DFT results

When MoOBr3Cl in P1 is calculated with r2SCAN+rVV10, the MoOBr$_{4}$–MoOCl$_{4}$ mixing energy (I4 endmembers as reference) is 1.683 meV/atom.